Simulation summary

Calculations on tetragonal LaFeGa4Ge2 [P4/mmm, tetragonal] (double counting: fixed, bands: r2scan, kelvin: 600) with r2SCAN+DMFT at 600 K with a fixed double counting, paramagnetic yield a paramagnet's gap by DMFT of 0.0 eV, a mass enhancement by DMFT of 1.34, an electronic heat capacity coefficient γ by DMFT, per formula unit of 13.8 mJ/(mol K²), a paramagnet's largest lasting local moment along one axis by DMFT of 0.59 μB and a largest instantaneous local moment along one axis by DMFT of 1.79 μB.

Calculations on trigonal FePdSb2 [P-3m1, trigonal] (double counting: fixed, bands: r2scan, kelvin: 600) with r2SCAN+DMFT at 600 K with a fixed double counting, paramagnetic yield a paramagnet's gap by DMFT of 0.0 eV, a paramagnet's largest lasting local moment along one axis by DMFT of 1.24 μB and a largest instantaneous local moment along one axis by DMFT of 2.07 μB.

Calculations on orthorhombic FeAlB [Cmcm, orthorhombic] (double counting: fixed, bands: r2scan, kelvin: 600) with r2SCAN+DMFT at 600 K with a fixed double counting, paramagnetic yield a paramagnet's gap by DMFT of 0.0 eV, a paramagnet's largest lasting local moment along one axis by DMFT of 0.70 μB and a largest instantaneous local moment along one axis by DMFT of 1.76 μB.

With PBEsol+DMFT at 600 K with a fixed double counting, paramagnetic, we obtain for B2 FeRh [Pm-3m] (double counting: fixed, bands: pbesol, kelvin: 600) a paramagnet's gap by DMFT of 0.0 eV, a paramagnet's largest lasting local moment along one axis by DMFT of 2.81 μB and a largest instantaneous local moment along one axis by DMFT of 2.98 μB.